formula; space group; system; functional; result
Ta3TiCr2Pt2; I4mm; on the lattice of Ta3TiMo2Pt2; HSE06 hybrid DFT; mean density of states in a window of roughly ±0.2 eV centred on EF 0.573 states/eV per atom
Li₅IrO₄; #12; -; DFT-LDA; "mean density of states in a window of roughly ±0.2 eV centred on EF 0.471 states/eV per atom; spin polarization near the Fermi level -86.83 %; maximum site-projected spin moment 1.171 μ_B"
Pd₆SbTe₂; #107; external pressure of 10 GPa; r2SCAN meta-GGA; mean density of states in a window of roughly ±0.2 eV centred on EF 0.522 states/eV per atom
Pd2PtSn4; C2/m; -; GGA-PBEsol; mean density of states in a window of roughly ±0.2 eV centred on EF 0.368 states/eV per atom
L12 TaCo₃; #221; uniaxial [111] strain of -1.5%; rMS-RPBEl; "mean density of states in a window of roughly ±0.2 eV centred on EF 0.650 states/eV per atom; average Fermi velocity 3.065 10⁵ m/s; ΔE vs. the undeformed cell 4.047 meV per atom; σ (uniaxial, tension positive) -7.238 GPa"
UAl2; Fd-3m; -; HSE06 hybrid DFT; "mean density of states in a window of roughly ±0.2 eV centred on EF 0.333 states/eV per atom; spin polarization near the Fermi level -24.89 %; maximum site-projected spin moment 2.574 μ_B"
ordered GaAsSe₁.₅Te₁.₅; #10; uniaxial [010] strain of +0.5%; r²SCAN+SOC; mean density of states in a window of roughly ±0.2 eV centred on EF 0.329 states/eV per atom
Cr4BC; I422; +1.6% biaxial strain in the (001) plane, other dimensions held; r2SCAN meta-GGA; "mean density of states in a window of roughly ±0.2 eV centred on EF 0.803 states/eV per atom; average in-plane stress (σxx + σyy)/2 (tensile > 0) 11.69 GPa"
Ir3Pb4; R-3m; -; DFT-LDA; mean density of states in a window of roughly ±0.2 eV centred on EF 0.543 states/eV per atom
Y5P4Sb; R-3m; -; v2-sregTM; mean density of states in a window of roughly ±0.2 eV centred on EF 0.150 states/eV per atom
L12 PdCu3; Pm-3m; +2% uniaxial strain along [001], other dimensions held; GGA-PBEsol; "mean density of states in a window of roughly ±0.2 eV centred on EF 0.388 states/eV per atom; average Fermi velocity 6.813 10⁵ m/s; ΔE vs. the undeformed cell 3.042 meV per atom; σ (uniaxial, tension positive) 4.268 GPa"
Ni₃Au₂AgIn₂; #38; constrained to the Ni₃Au₂AgBi₂ lattice; GGA-PBEsol; mean density of states in a window of roughly ±0.2 eV centred on EF 0.676 states/eV per atom